First-principles data

With r2SCAN, we obtain for Zn at the coincidence interface of Cu(111) with Ti(0001) (most stable site, one solute atom per 0.66 nm², matched at 4:3 surface cells, rotated by 30°, Ti strained by -0.6% and -0.6%) (remark: an idealized interface, with no sites tried inside the Ti) a r_min(Zn–Cu) measured from the solute of 2.52 Å and a Voronoi volume of the Zn solute of 11.8 Å³.